According to HSE06, KRhSnBr6 in R3, No. 146 has a calculated band-gap energy of 2.47 eV.
According to r2SCAN, MnPd2Ga4 in P42/mmc, No. 131 has a calculated band-gap energy of 0.00 eV.
At the r2SCAN+rVV10 level, Rb2TeS2 in Imm2 shows a calculated band-gap energy of 1.12 eV.
At the HSE06 level, K2CS3·2H2O in P1, No. 1 shows a calculated band-gap energy of 2.80 eV.
At the PBE level, ThAgTl in P63mc, No. 186 shows a calculated band-gap energy of 0.00 eV.
According to r2SCAN+rVV10, MgMn4Ni5 in Cmmm has a calculated band-gap energy of 0.00 eV.
According to r2SCAN+rVV10, Hg2AsCl2 in C2/m has a calculated band-gap energy of 1.57 eV.
At the r2SCAN level, Ti3Re3Si2B in Pm shows a calculated band-gap energy of 0.00 eV.
According to HSE06, BaThO3 in R-3c, No. 167 has a calculated band-gap energy of 5.22 eV.
According to r2SCAN, CaMn2Sb2 in I41md, No. 109 has a calculated band-gap energy of 0.36 eV.
At the HSE06 level, CdSnSeBr2 in Cmcm, No. 63 shows a calculated band-gap energy of 2.81 eV.
According to PBE, Y2RuIrGa2 in Pmc21 has a calculated band-gap energy of 0.00 eV.
At the HSE06 level, LiH2PO4 in Fdd2, No. 43 shows a calculated band-gap energy of 7.66 eV.
According to r2SCAN+U, Li5Fe3O8 in C2 has a calculated band-gap energy of 0.46 eV.
According to r2SCAN+rVV10, NiBO3 in R-3 has a calculated band-gap energy of 0.57 eV.
According to r2SCANh, Li2HgGeO4 in I-42m has a calculated band-gap energy of 2.34 eV.
According to HSE06, KYPb in F-43m, No. 216 has a calculated band-gap energy of 0.88 eV.
At the HSE06 level, PbAu2Se2 in I41/amd, No. 141 shows a calculated band-gap energy of 1.36 eV.
According to HSE06, Rb2NaBiF6 in Fm-3m has a calculated band-gap energy of 6.43 eV.
At the HSE06 level, LuBiTe3 in R3m shows a calculated band-gap energy of 1.42 eV.
According to r2SCAN, Na2HfS3 in C2/m, No. 12 has a calculated band-gap energy of 2.46 eV.
At the HSEsol level, vacancy-ordered double perovskite Rb2PtCl6 in Fm-3m shows a calculated band-gap energy of 3.34 eV.
According to HSE06, LaScMoO6 in P21212 has a calculated band-gap energy of 3.96 eV.
At the HSE06 level, AgAlS2 in P3m1, No. 156 shows a calculated band-gap energy of 2.86 eV. As measured, AgAlS2 (chalcopyrite, I-42d) has a band gap of 3.13 eV.
At the HSE06+D3 level, Li4NbS2Cl3 in R3m, No. 160 shows a calculated band-gap energy of 1.64 eV.
At the r2SCAN+rVV10 level, Ra3Ba5Pb4 in Pm shows a calculated band-gap energy of 0.21 eV.
At the DD-r2SCANH with spin-orbit coupling level, HgBrCl in P212121, No. 19 shows a calculated band-gap energy of 4.48 eV.
According to r2SCAN, Pb3Bi in Pm-3m has a calculated band-gap energy of 0.00 eV.
According to r2SCAN+rVV10, CsRe3Te3 in P63/m has a calculated band-gap energy of 0.00 eV.
At the r2SCANh level, Y2WO6 in P2/c, No. 13 shows a calculated band-gap energy of 4.65 eV.
According to r2SCAN, K2CuMnFeS4 in P4222 has a calculated band-gap energy of 0.74 eV.
According to HSE06, Li7SbO6 in R3, No. 146 has a calculated band-gap energy of 5.67 eV.